First-principles data

r2SCAN predicts that Sc$_{5}$CoIn$_{4}$ (P4/mmm) has an interband ε2 (0.5 eV) of 41, an interband ε2 (0.75 eV) of 32, an interband ε2 (1 eV) of 25, an interband ε2 (1.25 eV) of 20, an interband ε2 (1.5 eV) of 16 and an interband ε2 (2 eV) of 16.

r2SCAN+rVV10 shifted to the HSE06 gap predicts that LiTl$_{2}$NbS$_{4}$ (Fddd) has an onset of direct absorption at 1 per μm of 3.09 eV, a calculated onset above band gap of 0.26 eV, an onset of direct absorption at 10 per μm of 3.28 eV, a direct absorption at 589 nm of 0.00 per μm and an efficiency of an ideal solar cell 0.5 μm thick by direct absorption of 3.4 %.

r2SCAN predicts that Rh2CuInB (P4/mmm) has a quadrupole coupling size (B) of 0.720 MHz and a highest NQR line (B) of 0.360 MHz.

r2SCAN gives TbPdGa (Pnma) a mean Bader basin volume (Tb) of 17.3 Å³, a mean Bader basin volume (Pd) of 23.4 Å³ and a mean Bader basin volume (Ga) of 18.1 Å³.

r2SCAN predicts that Li$_{2}$AgIn (F$\bar{4}$3m) has an interband ε2 (3 eV) of 1.2 and an interband ε2 (5 eV) of 4.4.

r2SCAN+rVV10 gives N2S3O (Cc) a mean electron mass of 12.00 m_e.

r2SCAN+rVV10 predicts that Li2(OH)Cl (P4mm) has a nearest neighbours (O–H) of 0.97 Å, a nearest neighbours (Li–O) of 1.97 Å and a nearest neighbours (Li–Cl) of 2.48 Å.

r2SCAN predicts that BaRu$_{2}$O$_{8}$ (C2/m) has an energy of formation of -1.27 eV/atom.

r2SCAN predicts that SrPt$_{4}$Ga$_{2}$ (P4$_{2}$/mnm) has a states at Fermi level with spin-orbit coupling of 0.39 per eV per atom.

r2SCAN + spin-orbit coupling gives C$_{6}$H$_{5}$Ag$_{2}$BrO$_{5}$S (P2$_{1}$/c) a valence spin splitting of 0.00 meV, a valence spin splitting coefficient α of 0.00 eV Å, a conduction spin splitting of 0.00 meV and a conduction spin splitting coefficient α of 0.00 eV Å.

r2SCAN+rVV10 gives C$_{12}$H$_{8}$Cl$_{2}$N$_{2}$ (P2$_{1}$/c) an electron density of states mass of 11 m_e, an effective density of conduction states at 300 K of 9.5e+20 per cm³, a distance to the next conduction band of 0.00 eV, a hole mass of 18 m_e, a hole density of states mass of 16 m_e and an effective density of valence states at 300 K of 1.7e+21 per cm³.

r2SCAN predicts that Y$_{6}$In$_{2}$Al (P$\bar{6}$2m) has a nearest neighbours (Y–Al) of 3.01 Å and a nearest neighbours (Y–In) of 3.25 Å.

r2SCAN+rVV10 predicts that C$_{2}$H$_{8}$Co$_{3}$O$_{10}$S$_{2}$ (P2$_{1}$/c) has an elastic constant (C44) of 30.7 GPa, an elastic constant (C55) of 40.0 GPa, an elastic constant (C66) of 21.6 GPa, an elastic constant (C15) of 20.1 GPa, an elastic constant (C25) of 5.4 GPa and an elastic constant (C35) of 22.1 GPa.

r2SCAN+rVV10 gives C$_{20}$H$_{13}$I (R$\bar{3}$) a field gradient Vzz (I) of 111 ×10²¹ V/m², a field gradient's asymmetry (I) of 0.00, a quadrupole coupling size (I) of 1843 MHz and a highest NQR line (I) of 553 MHz.

r2SCAN gives β-SrSi$_{2}$ (I4$_{1}$/amd) an absorption of a small sphere in water (400 to 700 nm) of 23 μm²/μm³ and an absorption of a small sphere in water (700 to 1350 nm) of 5.4 μm²/μm³.

r2SCAN predicts that Y$_{3}$NS$_{3}$ (Pnma) has an elastic constant (C44) of 49.2 GPa, an elastic constant (C55) of 44.2 GPa and an elastic constant (C66) of 23.4 GPa.

r2SCAN gives Ba$_{2}$(BO$_{3}$)I (P$\bar{3}$m1) a quadrupole coupling size (O) of 2.94 MHz, a highest NQR line (O) of 0.782 MHz, a field gradient Vzz (I) of 3.61 ×10²¹ V/m², a field gradient's asymmetry (I) of 0.00, a quadrupole coupling size (I) of 60.1 MHz and a highest NQR line (I) of 18.0 MHz.

HSE06 predicts that CoRhTe$_{6}$ (R$\bar{3}$) has a calculated band gap of 0.00 eV.

r2SCAN gives Ca2TiRuO6 (P21/c) a magnetisation of 0.21 T and a spin polarisation at Fermi level of -100 %.

r2SCAN+rVV10 shifted to the HSE06 gap gives Mg3In2F8 (C2/m) a refractive index at long wavelengths of 1.67, an electronic permittivity of 2.79, a refractive index at 589 nm of 1.74, a birefringence at long wavelengths of 0.140, a birefringence at 589 nm of 0.195 and a Abbe number of 13.

r2SCAN predicts that EuPO4 (P21/c) has a field gradient Vzz (P) of -0.92 ×10²¹ V/m² and a field gradient's asymmetry (P) of 0.47.

r2SCAN+rVV10 predicts that Y2BiP (R-3m) has a nearest neighbours (Y–P) of 2.87 Å and a nearest neighbours (Y–Bi) of 3.11 Å.

r2SCAN+U predicts that VSb(PO$_{4}$)$_{2}$ (P2$_{1}$/m) has a mean electron mass of 5.10 m_e.

r2SCAN gives TaIr$_{2}$ (Cmmm) a volume of 15.2 Å³/atom.

r2SCAN gives RhPd$_{2}$Sb$_{4}$ (C2/m) an elastic constant (C44) of 47.8 GPa, an elastic constant (C55) of 49.6 GPa, an elastic constant (C66) of 45.5 GPa, an elastic constant (C15) of -20.8 GPa, an elastic constant (C25) of 9.8 GPa and an elastic constant (C35) of 8.3 GPa.

r2SCAN gives Sr2Ni3AgSb4 (P-4m2) an absorption of a small sphere in water (400 to 700 nm) of 21 μm²/μm³ and an absorption of a small sphere in water (700 to 1350 nm) of 9.0 μm²/μm³.

r2SCAN predicts that Ni$_{2}$ZnSi$_{2}$ (P$\bar{3}$m1) has a permittivity at 633 nm (ε1) of 7.4 and a permittivity at 633 nm (ε2) of 17.

r2SCAN gives LaMnNi$_{4}$H$_{7}$ (F$\bar{4}$3m) a net moment of 0.23 μB/atom.

r2SCAN gives SrCoNb2N4 (Cmcm) a nearest neighbours (Co–N) of 1.89 Å, a nearest neighbours (Nb–N) of 2.03 Å and a nearest neighbours (Sr–N) of 2.47 Å.

r2SCAN+rVV10 predicts that C3H6N10O2 (Pc) has an electron density of states mass of 11 m_e, an effective density of conduction states at 300 K of 9.5e+20 per cm³, a distance to the next conduction band of 0.00 eV, a hole mass of 11 m_e, a hole density of states mass of 9.7 m_e and an effective density of valence states at 300 K of 7.6e+20 per cm³.

r2SCAN gives Ti$_{2}$Se (C2/m) a resistivity times mean free path along worst axis of 87.2 ×10⁻¹⁶ Ω m².

r2SCAN predicts that Sc$_{2}$Pt$_{2}$In$_{3}$Al (Cm) has an electrons per atom (filled shells, In 5p) of 2.4, a band centre from the Fermi level (filled shells, In 5p) of -3.25 eV, an electrons per atom (filled shells, Al 3p) of 2.3 and a band centre from the Fermi level (filled shells, Al 3p) of -3.50 eV.